Task: estimate the r2SCAN on HSE06 geometries result for nitrogen at an interstitial site in wurtzite ZnO (charge +1, spin 1, about Cs symmetry, nucleus: Zn with 4 O at 1.91 to 2.11 Å, 2.81 Å from the atom with the most spin).
Answer: quadrupole coupling constant of ⁶⁷Zn 44.1 MHz and ∫(ρ↑ − ρ↓) dV over the atom's Voronoi cell 0.014 electrons